When CoNiCu in P3m1 is calculated with EAM (force field), the isotropic shear modulus μ (Hill approximation) is 70.31 GPa, the polycrystalline Young's modulus (Hill) is 183.2 GPa, the elastic stiffness constant C11 is 275.9 GPa, the elastic stiffness constant C12 is 108.6 GPa, the elastic stiffness constant C13 is 82.75 GPa and the elastic stiffness constant C33 is 291.1 GPa.
We ran PET-OMat-S (machine-learned potential) on NbSi3C4 in P3m1 and found that its isotropic shear modulus μ (Hill approximation) is 108.0 GPa, its polycrystalline Young's modulus (Hill) is 273.7 GPa, its elastic stiffness constant C11 is 389.0 GPa, its elastic stiffness constant C12 is 110.4 GPa, its elastic stiffness constant C13 is 78.26 GPa and its elastic stiffness constant C33 is 446.2 GPa.
We ran PET-OMat-S (machine-learned potential) on CoNi₃Ag₄Cu₈ in P3m1 and found that its isotropic shear modulus μ (Hill approximation) is 47.41 GPa, its polycrystalline Young's modulus (Hill) is 127.2 GPa, its elastic stiffness constant C11 is 208.7 GPa, its elastic stiffness constant C12 is 115.8 GPa, its elastic stiffness constant C13 is 84.08 GPa and its elastic stiffness constant C33 is 219.8 GPa.
When Sb₆SSe₂Te₆ in Cm is calculated with SevenNet-l3i5+D3(BJ) (machine-learned potential), the isotropic shear modulus μ (Hill approximation) is 16.25 GPa, the polycrystalline Young's modulus (Hill) is 43.63 GPa and the Poisson's ratio ν_H in the Hill approximation is 0.342.
When ThSiO4 in I41/amd is calculated with MACE-MPA-0 (machine-learned potential), the isotropic shear modulus μ (Hill approximation) is 60.99 GPa, the polycrystalline Young's modulus (Hill) is 162.0 GPa, the elastic stiffness constant C11 is 272.3 GPa, the elastic stiffness constant C12 is 41.39 GPa, the elastic stiffness constant C13 is 113.1 GPa and the elastic stiffness constant C33 is 386.1 GPa.
We ran PBE+D3 on Mg₃ZnSe₂S₂ in P4/mmm and found that its isotropic shear modulus μ (Hill approximation) is 51.36 GPa and its polycrystalline Young's modulus (Hill) is 124.7 GPa.
When Ga₇As₄Sb₃ in R3 is calculated with r2SCAN+SOC, the isotropic shear modulus μ (Hill approximation) is 41.17 GPa, the polycrystalline Young's modulus (Hill) is 101.5 GPa, the elastic stiffness constant C11 is 124.4 GPa, the elastic stiffness constant C12 is 36.19 GPa, the elastic stiffness constant C13 is 28.64 GPa and the elastic stiffness constant C33 is 132.6 GPa.
When Sc₂InAlN₄ in Cm is calculated with PBE, the isotropic shear modulus μ (Hill approximation) is 122.1 GPa, the polycrystalline Young's modulus (Hill) is 302.6 GPa and the Poisson's ratio ν_H in the Hill approximation is 0.239.
When LaSi2NbO8 in I-4m2 is calculated with PBEsol, the isotropic shear modulus μ (Hill approximation) is 67.74 GPa, the polycrystalline Young's modulus (Hill) is 181.2 GPa, the elastic stiffness constant C11 is 337.3 GPa, the elastic stiffness constant C12 is 52.35 GPa, the elastic stiffness constant C13 is 123.7 GPa and the elastic stiffness constant C33 is 434.1 GPa.
When SnSi in Imm2 is calculated with r2SCAN+rVV10, the isotropic shear modulus μ (Hill approximation) is 31.68 GPa, the polycrystalline Young's modulus (Hill) is 80.81 GPa and the alloy formation energy referenced to the I4/mmm phases of silicon and tin is 110.7 meV/atom.
When MgCdHgZnS₄ in P3 is calculated with PET-MAD-S 1.6 (machine-learned potential), the isotropic shear modulus μ (Hill approximation) is 18.71 GPa, the polycrystalline Young's modulus (Hill) is 50.89 GPa, the maximum phonon frequency at Γ (simulation cell) is 371.6 cm^-1 and the E_mix (ref. MgCd₂ZnS₄ and MgHg₂ZnS₄, both P3m1) is 0.077 meV/atom.
We ran PET-OMAD-S (machine-learned potential) on Ba₂InBi in Amm2 and found that its isotropic shear modulus μ (Hill approximation) is 12.44 GPa, its polycrystalline Young's modulus (Hill) is 32.03 GPa, its Poisson's ratio ν_H in the Hill approximation is 0.288, its polycrystalline longitudinal sound velocity is 2.580 km s⁻¹, its S-wave velocity of the polycrystalline material is 1.409 km s⁻¹ and its Debye temperature Θ_D from the average sound velocity is 137.2 K.
We ran PET-OMAD-S (machine-learned potential) on Tl₂ZnI₂Cl₂ in P2₁ and found that its isotropic shear modulus μ (Hill approximation) is 4.53 GPa, its polycrystalline Young's modulus (Hill) is 12.13 GPa, its maximum phonon frequency at Γ (simulation cell) is 291.5 cm^-1, its E_mix (ref. Tl₂ZnI₄ and Tl₂ZnCl₄, both P21) is 3.009 meV/atom, its Poisson's ratio ν_H in the Hill approximation is 0.339 and its polycrystalline longitudinal sound velocity is 1.798 km s⁻¹.
When KNaPdH4 in I-4m2 is calculated with PET-MAD-S 1.6 (machine-learned potential), the isotropic shear modulus μ (Hill approximation) is 9.42 GPa, the polycrystalline Young's modulus (Hill) is 24.26 GPa, the maximum phonon frequency at Γ (simulation cell) is 1931 cm^-1, the E_mix (ref. Na₂PdH₄ and K₂PdH₄, both I4/mmm) is 25.57 meV/atom, the Poisson's ratio ν_H in the Hill approximation is 0.287 and the polycrystalline longitudinal sound velocity is 3.527 km s⁻¹.
We ran SevenNet-0 (machine-learned potential) on PdPt₃Ge₄ in Pm and found that its isotropic shear modulus μ (Hill approximation) is 16.72 GPa, its polycrystalline Young's modulus (Hill) is 48.01 GPa, its maximum phonon frequency at Γ (simulation cell) is 196.2 cm^-1 and its E_mix (ref. PtGe and PdGe, both Pnma) is -4.765 meV/atom.
When fcc copper is calculated with PET-MAD-S 1.6 (machine-learned potential), the isotropic shear modulus μ (Hill approximation) is 44.25 GPa, the polycrystalline Young's modulus (Hill) is 119.4 GPa, the elastic stiffness constant C11 is 164.2 GPa, the elastic stiffness constant C12 is 115.8 GPa, the elastic stiffness constant C44 is 66.26 GPa and the Poisson's ratio ν_H in the Hill approximation is 0.349. Experimentally, it has a shear modulus of 45 GPa (approximate), a Young's modulus of 129.8 GPa (fcc), a C11 of 170 GPa (fcc, single crystal, 298 K), a C12 of 121.4 GPa (cubic, single crystal, 298 K), a C44 of 75.6 GPa (single crystal, 293 K, adiabatic) and a Poisson's ratio of 0.33 (polycrystal, cast).
We ran MACE-MPA-0 (machine-learned potential) on LiAl₅O₈ in Pmna and found that its isotropic shear modulus μ (Hill approximation) is 118.6 GPa and its polycrystalline Young's modulus (Hill) is 297.0 GPa.
We ran MEAM (force field) on L10 NiPd in P4/mmm and found that its isotropic shear modulus μ (Hill approximation) is 66.09 GPa, its polycrystalline Young's modulus (Hill) is 177.5 GPa, its Poisson's ratio ν_H in the Hill approximation is 0.343, its polycrystalline longitudinal sound velocity is 5.140 km s⁻¹, its S-wave velocity of the polycrystalline material is 2.515 km s⁻¹ and its Debye temperature Θ_D from the average sound velocity is 356.6 K.
When Ni4AuCuSn2 in R-3m is calculated with MACE-MPA-0 (machine-learned potential), the isotropic shear modulus μ (Hill approximation) is 26.57 GPa, the polycrystalline Young's modulus (Hill) is 75.38 GPa, the elastic stiffness constant C11 is 238.5 GPa, the elastic stiffness constant C12 is 125.9 GPa, the elastic stiffness constant C13 is 106.5 GPa and the elastic stiffness constant C33 is 233.7 GPa.
We ran MACE-MPA-0 (machine-learned potential) on ZrMoIr₂Si₂ in Pmn2₁ and found that its isotropic shear modulus μ (Hill approximation) is 97.39 GPa, its polycrystalline Young's modulus (Hill) is 255.7 GPa, its Poisson's ratio ν_H in the Hill approximation is 0.313, its polycrystalline longitudinal sound velocity is 5.576 km s⁻¹, its S-wave velocity of the polycrystalline material is 2.910 km s⁻¹ and its Debye temperature Θ_D from the average sound velocity is 392.1 K.
We ran PET-OMat-S (machine-learned potential) on Ga₆N₅P in Cm and found that its isotropic shear modulus μ (Hill approximation) is 80.82 GPa, its polycrystalline Young's modulus (Hill) is 202.6 GPa, its Poisson's ratio ν_H in the Hill approximation is 0.254 and its Vickers hardness predicted by an empirical model is 12.20 GPa.
When Pb₃S₂Se in Immm is calculated with PBEsol, the isotropic shear modulus μ (Hill approximation) is 31.52 GPa, the polycrystalline Young's modulus (Hill) is 80.01 GPa, the Poisson's ratio ν_H in the Hill approximation is 0.269, the polycrystalline longitudinal sound velocity is 3.542 km s⁻¹ and the S-wave velocity of the polycrystalline material is 1.991 km s⁻¹.
We ran MACE-MPA-0 (machine-learned potential) on tin in I4/mmm and found that its isotropic shear modulus μ (Hill approximation) is 12.23 GPa, its polycrystalline Young's modulus (Hill) is 32.75 GPa, its elastic stiffness constant C11 is 40.96 GPa, its elastic stiffness constant C12 is 28.13 GPa, its elastic stiffness constant C13 is 28.67 GPa and its elastic stiffness constant C33 is 56.60 GPa. In experiments on Sn (I41/amd), the shear modulus is 19 GPa (single crystal). In experiments on Sn (β, I41/amd), the Young's modulus is 54 GPa.
When Mg₂TiGeO₆ in R3 is calculated with rigid-ion Morse (force field), the isotropic shear modulus μ (Hill approximation) is 84.60 GPa, the polycrystalline Young's modulus (Hill) is 218.7 GPa, the maximum phonon frequency at Γ (simulation cell) is 830.8 cm^-1, the E_mix (ref. MgGeO₃ and MgTiO₃, both R-3) is 3.220 meV/atom, the Poisson's ratio ν_H in the Hill approximation is 0.292 and the polycrystalline longitudinal sound velocity is 8.190 km s⁻¹.